| Crystal | Case | Method | Remark | Result |
|---|---|---|---|---|
| unsupported 6-cation-layer (001) slab cleaved from ferroelectric o-Hf0.5Zr0.5O2 (Pca21) | polar axis c, Hf and Zr in alternate planes, with 1 × (NH2⁻ added on the positive face and H⁺ added on the negative face) per 26 Å² cell | r²SCAN+rVV10 | not checked against measurements | d_avg(NH2–cation) for 2-fold coordination at the positive polar surface 2.35 Å; average Bader charge of NH2 coordinated to 2 cations on the positively polarized surface -0.65 e; mean d(M–O_2c) at the P⁺ surface 1.99 Å; mean QTAIM charge of O with 2 nearest-neighbour cations at the polarisation's positive face -1.29 e; mean d(M–O_4c) at the P⁺ surface 2.19 Å; mean QTAIM charge of O with 4 nearest-neighbour cations at the polarisation's positive face -1.35 e |
| a free-standing (110) film of 8 cation layers cut from monoclinic (P21/c) ZrO2 | with 3 NH3 taken up on each face per 39 Å² cell | r²SCAN+rVV10 | not checked against measurements | mean surface M–(μ_2-NH2) distance 2.29 Å; avg. NH2 Bader charge (at the surface, bound to 2 cations) -0.62 e; average Bader charge of surface NH3 not bonded to any cation 0.01 e; ⟨d_M–NH3⟩ for 1-coordinate surface NH3 2.36 Å; average Bader charge per surface NH3 with 1 cation neighbor 0.05 e; average surface M–O_3c bond length 2.12 Å |